DFT results

r2SCAN+SOC run on C8H20BNaO4 [P21212, No. 18] finished: SOC-induced valence-band spin splitting = 1 meV, spin splitting of the conduction band = 0.00 meV